First-principles data

DFT (PBEsol) predicts that rhombohedral CaMg2V2O8 [R3m] (remark: doubtful: the cell and its end members may not have kept one structure) has a Ca3V2O8–Mg3V2O8 mixing energy (R-3m endmembers as reference) of 55.03 meV/atom.

DFT-LDA predicts that rhombohedral Ca2MgV2O8 [R-3m] (remark: doubtful: it includes the strain energy of another functional's geometry) has a Ca3V2O8–Mg3V2O8 mixing energy (R-3m endmembers as reference) of 53.89 meV/atom.